Calculated properties

We ran GGA-PBEsol on VRuIrGa (space group F-43m) and found that its c12 is 232.3 GPa, its c44 is 111.0 GPa, its largest local magnetic moment (spin contribution) is 0.916 Bohr magnetons, its ν (Hill average) is 0.367, its longitudinal sound speed in the polycrystalline material is 5.330 km/s and its transverse wave speed c_T in a polycrystalline solid is 2.446 km/s.
When C2ClNO (space group P-1) (at 1.5 GPa) is calculated with HSE06+D3(BJ), the V/N is 15.7 A^3/atom.
We ran GGA-PBEsol on Ca2Mn4PbGe3 (space group Amm2) and found that its DOS within ~0.2 eV of E_F is 0.458 states/eV per atom, its spin polarization ratio near the Fermi energy is 0.90 %, its Voigt–Reuss–Hill shear modulus is 41.89 GPa, its VRH Young's modulus is 107.9 GPa, its largest local magnetic moment (spin contribution) is 2.172 Bohr magnetons and its ν (Hill average) is 0.288.
We ran PET-MAD-S 1.6 (machine-learned potential) on CaRhCu4 (space group F-43m) and found that its Voigt–Reuss–Hill shear modulus is 53.31 GPa, its VRH Young's modulus is 138.3 GPa, its c11 is 175.6 GPa, its c12 is 82.32 GPa, its c44 is 58.28 GPa and its ν (Hill average) is 0.297.
We ran GGA-PBEsol on CoPt2Ni (space group P-1) and found that its V/N is 13.1 A^3/atom.
We ran PET-OMat-S (machine-learned potential) on ZrMoZn4 (space group F-43m) (remark: without LO-TO splitting) and found that its top zone-centre optical mode is 311 cm^-1.
We ran LDA on GaAl2As3 (space group P3m1) (biaxially strained by +2.4% in the (11-20) plane, cell otherwise fixed) and found that its theoretical direct band gap is 0.721 eV.
When Ba3CaSbTe2Cl (space group Immm) is calculated with mBEEF, the electron band mass is 0.44 m_e.